Calculated properties

crystal  symmetry  case  theory  remark  result
Fe2As2SbP  C2/m  -  PET-OMat-S (machine-learned potential)  -  polycrystalline transverse sound velocity 3.293 km/s; Debye temperature ΘD from the average sound velocity 432.9 K
V6CrGe  Pm-3  -  r2SCAN  -  lattice constant a 4.704 angstrom
NbPt2  Immm  (110)-oriented surface, 4.6 Å thick film  r2SCAN  -  electronic DOS in a window of about ±0.2 eV centered on the Fermi energy 0.575 states/eV per atom
PdCuZnAl  F-43m  -  HSE06  -  calculated band gap 0.00 eV
Hf2TaNbCr2N6  C2  -  PBEsol  -  magnetic moment per atom 0.33 Bohr magnetons per atom
InAl5P6  C222  neutral phosphorus vacancy defect (VP) (next to 4 Al), supercell of 24 atoms  HSE03  doubtful: the moment doesn't fit the electron count, so bands are partly filled on this k-mesh  calculated maximum gap around the Fermi energy 0.924 eV; calculated occupied-unoccupied gap 0.000 eV; net μ_spin per cell 0.746 μB; maximum local spin moment 0.056 μB
MgSO4  I4_1/amd  (100)-oriented surface, 9.9 Å thick film  PBEsol  -  electron affinity χ 2.47 eV
Ta2NbMoCo8  P3m1  neutral cobalt vacancy defect (VCo) (site 3 of 4), supercell of 36 atoms  PBEsol  -  electronic DOS in a window of about ±0.4 eV centered on the Fermi energy 1.480 states/eV per atom; spin polarization around the Fermi energy -6.81 %; maximum local spin moment 0.782 μB
VSn2TaSe8  P2/m  tellurium atom occupying a selenium lattice site (Te_Se) (next to 1 Sn and 2 Ta), 1/16 substitution  r2SCAN+D3(BJ)  -  lattice constant a 6.671 angstrom; lattice constant b 3.662 angstrom; c-axis length 12.10 angstrom; mean distance between the dopant and its 3 nearest neighbours 2.851 angstrom; change in average atomic volume 1.673 %
Zr4InC2S  P-6m2  (11-20)-oriented surface, 6.7 Å thick film  SevenNet-0 (machine-learned potential)  -  E_surf 1.63 J m⁻²
Ca6Ag16N  Im-3m  neutral interstitial carbon (C_i), relative to the pure elements, supercell of 46 atoms  SevenNet-l3i5 (machine-learned potential)  -  formation enthalpy 0.55 eV
Al2TeS  P4/mmm  -  r2SCAN  -  electronic DOS in a window of about ±0.4 eV centered on the Fermi energy 0.329 states/eV per atom; alloy formation enthalpy from the Fm-3m parent compounds AlTe and AlS 105.0 meV per atom
Zn3In2Se6  R3  sulfur atom occupying a selenium lattice site (SSe) (site 1 of 4), 1/18 substitution  BEEF-vdW  -  substitutional energy -0.17 eV
Hf4NbS10  C2/m  2D form, 2L  rVV10  -  electronic DOS in a window of about ±0.2 eV centered on the Fermi energy 0.341 states/eV per atom
YCu4AlGa  I-4m2  -  mBEEF  doubtful  index of refraction at 589 nm 3.443; imaginary refractive index (589 nm) 3.346
Ti5VC3  Cmmm  -  r2SCAN  -  lattice constant a 7.111 angstrom; lattice constant b 20.85 angstrom; c-axis length 3.095 angstrom
Sc3NiC4  Immm  (100)-oriented surface, 6.8 Å thick film  r2SCAN  -  E_surf 2.26 J m⁻²
Pd4AuCu  P4/mmm  (101)-oriented surface, 10.7 Å thick film  r2SCAN  -  nearest-neighbor distance averaged over all atoms 2.643 angstrom; separation of the film's two opposite outermost atomic planes 9.703 angstrom; shortest nearest-neighbor distance 2.528 angstrom
Ca2Au6Sb  P-3m1  (10-10) surface, 5.5 Å film  HSE06  doubtful: it includes the strain energy of another functional's geometry  E_surf 0.74 J m⁻²
LaRhGe  C2/m  -  r2SCAN+SOC  doubtful: it includes the strain energy of another functional's geometry  formation energy -0.93 eV atom⁻¹
V11Ir  Immm  (001) surface, 12.5 Å film  r2SCAN  -  nearest-neighbor distance averaged over all atoms 2.508 angstrom; separation of the film's two opposite outermost atomic planes 10.39 angstrom; shortest nearest-neighbor distance 2.451 angstrom
HfGeO4  P4/nbm  -  HSE06  doubtful  directionally averaged hole effective mass (harmonic mean) 2.002 m_e
In6Se3S2  C2/m  neutral selenium vacancy defect (VSe) (6-fold site), relative to the pure elements, supercell of 33 atoms  MS-PBEl  doubtful: it includes the strain energy of another functional's geometry  formation enthalpy 2.02 eV
CdAlInO4  Imma  -  PBEsol+D3  doubtful: it includes the strain energy of another functional's geometry  alloy formation enthalpy from the Fd-3m parent compounds CdIn2O4 and CdAl2O4 29.15 meV per atom
CsK2Au2  Cmc2_1  (100)-oriented surface, 5.1 Å thick film  r2SCAN  -  E_surf 0.17 J m⁻²
MgCd2Hg2S5  I-4m2  antimony atom occupying a magnesium lattice site (SbMg), 1/5 substitution  N12  -  calculated maximum gap around the Fermi energy 0.803 eV; calculated occupied-unoccupied gap 0.000 eV
CaIn2TeS3  C2  -  GAM  -  average electron effective mass 0.46 m_e
IrRhCoCu  P3m1  (11-20)-oriented surface, 7.9 Å thick film  r2SCAN  -  electronic DOS in a window of about ±0.2 eV centered on the Fermi energy 0.775 states/eV per atom; spin polarization around the Fermi energy -17.97 %; maximum local spin moment 2.303 μB
Sr2As  I4/mmm  germanium atom occupying an arsenic lattice site (GeAs), 1/10 substitution  r2SCAN  -  net μ_spin per cell 1 μB; maximum local spin moment 0.060 μB
NbWS2Se2  P3m1  neutral tungsten self-interstitial (W_i), supercell of 48 atoms  r2SCAN  -  electronic DOS in a window of about ±0.4 eV centered on the Fermi energy 0.433 states/eV per atom
Mg2Cd2Se3Te  R3m  neutral cadmium vacancy defect (VCd) (next to 4 Se), supercell of 32 atoms  HSE06  doubtful: the moment doesn't fit the electron count, so bands are partly filled on this k-mesh  calculated maximum gap around the Fermi energy 1.813 eV; calculated occupied-unoccupied gap 0.000 eV; net μ_spin per cell 1 μB; maximum local spin moment 0.268 μB
SrPdIn  P-62m  (10-10) surface, 13.0 Å film  HSE06  doubtful  electronic DOS in a window of about ±0.2 eV centered on the Fermi energy 0.494 states/eV per atom